Calculated properties

Q: What does PBEsol on HSE06 geometries give for the Mg_{Zr}-Ta_{Zr} associate in monoclinic zirconia [P21/c] (charge -2, spin 1/2, about C1 symmetry, nucleus: O with 3 Zr at 2.13 to 2.27 Å and 1 Ta at 2.19 Å, 2.19 Å from the atom with the most spin)?
A: The Fermi contact hyperfine coupling a_iso of ¹⁷O is 1.18 MHz, the uniaxial hyperfine constant b of the oxygen-17 nucleus (A∥ = a + 2b) is -3.43 MHz, the electric quadrupole interaction constant eQV_zz/h of O-17 is -1.18 MHz and the net unpaired spin inside the atomic Voronoi polyhedron is 0.038 electrons.

Q: What does r²SCAN on HSE06 geometries give for the Sc_{Hf} defect in ordered Hf0.5Zr0.5O2 [Pc] (polar orthorhombic phase, Hf and Zr in alternate (001) planes, charge +1, spin 1, about C1 symmetry, nucleus: O with 2 Zr at 2.03 to 2.26 Å and 1 Hf at 2.12 Å, 2.57 Å from the atom with the most spin) (remark: a lower, rearranged state exists; in a test radical the isotropic part was over 25% off the all-electron value)?
A: The Fermi contact hyperfine coupling a_iso of ¹⁷O is -9.61 MHz and the uniaxial hyperfine constant b of the oxygen-17 nucleus (A∥ = a + 2b) is -9.76 MHz.

Q: What does HSE give for the Pt_{Al} defect in alpha-alumina (charge 0, spin 1/2, about C1 symmetry, nucleus: O with 3 Al at 1.80 to 1.92 Å and 1 Pt at 2.14 Å, 2.14 Å from the atom with the most spin)?
A: The Fermi contact hyperfine coupling a_iso of ¹⁷O is -101 MHz, the uniaxial hyperfine constant b of the oxygen-17 nucleus (A∥ = a + 2b) is -24.5 MHz, the electric quadrupole interaction constant eQV_zz/h of O-17 is 2.60 MHz, the η_Q is 0.64, the net unpaired spin inside the atomic Voronoi polyhedron is 0.141 electrons and the atomic s spin population ρ_s (PAW sphere) is 0.012 electrons.

Q: What does r²SCAN on HSE06 geometries give for Os on Hf's site in monoclinic HfO2 [P21/c] (charge +3, spin 1/2, about C1 symmetry, nucleus: O with 1 Os at 1.83 Å and 2 Hf at 2.27 to 2.28 Å, 1.83 Å from the atom with the most spin) (remark: in a test radical the isotropic part was over 25% off the all-electron value)?
A: The Fermi contact hyperfine coupling a_iso of ¹⁷O is -3.27 MHz and the uniaxial hyperfine constant b of the oxygen-17 nucleus (A∥ = a + 2b) is -11.9 MHz.

Q: What does PBEsol on HSE06 geometries give for the Ga_{Mg}-Ga_{Mg} associate in rock-salt magnesium oxide (charge -1, spin 1/2, about C2h symmetry, nucleus: O with 5 Mg at 2.01 to 2.11 Å, 2.44 Å from the atom with the most spin, mean of 2 alike) (remark: this charge is never the stable one)?
A: The Fermi contact hyperfine coupling a_iso of ¹⁷O is -46.4 MHz, the uniaxial hyperfine constant b of the oxygen-17 nucleus (A∥ = a + 2b) is -6.57 MHz, the electric quadrupole interaction constant eQV_zz/h of O-17 is 0.12 MHz and the net unpaired spin inside the atomic Voronoi polyhedron is 0.048 electrons.

Q: What does r²SCAN on HSE06 geometries give for the Se_{O} defect in monoclinic gallium oxide (charge +1, spin 1/2, on the O site with 3 Ga at a mean 1.91 Å, about C1 symmetry, nucleus: O with 4 Ga at 1.88 to 2.14 Å, 2.98 Å from the atom with the most spin) (remark: this charge is never the stable one; in a test radical the isotropic part was over 25% off the all-electron value)?
A: The Fermi contact hyperfine coupling a_iso of ¹⁷O is -16.2 MHz and the uniaxial hyperfine constant b of the oxygen-17 nucleus (A∥ = a + 2b) is -5.38 MHz.

Task: estimate the DD-PBE0 on HSE06 geometries result for B on Si's site next to interstitial Na in alpha-quartz SiO2 [P3221] (charge -1, spin 1/2, about C1 symmetry, nucleus: O with 2 Si at 1.60 to 1.75 Å and 1 Na at 2.23 Å, 1.75 Å from the atom with the most spin) (remark: this charge is never the stable one).
Answer: Fermi contact hyperfine coupling a_iso of ¹⁷O -167 MHz, uniaxial hyperfine constant b of the oxygen-17 nucleus (A∥ = a + 2b) -15.8 MHz, electric quadrupole interaction constant eQV_zz/h of O-17 -4.83 MHz and net unpaired spin inside the atomic Voronoi polyhedron 0.130 electrons

Task: estimate the PBEsol on HSE06 geometries result for Cu on Zn's site next to interstitial Li in wurtzite ZnO [P63mc] (charge +1, spin 1/2, about C1 symmetry, nucleus: O with 4 Zn at 1.96 to 1.98 Å, 4.79 Å from the atom with the most spin).
Answer: Fermi contact hyperfine coupling a_iso of ¹⁷O -1.35 MHz, uniaxial hyperfine constant b of the oxygen-17 nucleus (A∥ = a + 2b) -1.62 MHz, electric quadrupole interaction constant eQV_zz/h of O-17 0.20 MHz and net unpaired spin inside the atomic Voronoi polyhedron 0.009 electrons